DFT results

OH-covered Si(111), one OH per surface Si, after OH→F exchange of 7.8 groups per nm², removal of one surface atom as SiF2(g), simulation cell with a 1.15 nm² cross-section parallel to the surface / r2SCAN+rVV10 (remark: not checked against measurements; an upper bound) / lowest-energy removal cost among the sites examined, any ligands taken off the surface: 5.18 eV